compound, system, method, remark, tensile (+) or compressive (−) surface stress along the cell's 5.13 Å axis [N/m], tension-positive surface stress at right angles to the cell's 5.13 Å side [N/m], absolute value of the shear surface stress τ_xy with x parallel to the 5.13 Å lattice vector [N/m]
a free-standing (010) film of 6 cation layers cut from monoclinic (P21/c) ZrO2, with 1 HCl taken up on each face per 27 Å² cell, r2SCAN+rVV10, not checked against measurements, -0.55, 0.59, 1.98